First-principles data

* Cd8Al8BiSb7Te8 (space group P1): HSEsol net moment 0.0 μB per atom
* Sr7Al12MoO24Se2 (space group Cm): r2SCAN meta-GGA (remark: the magnetic order is undecided) net moment 0.1 μB per atom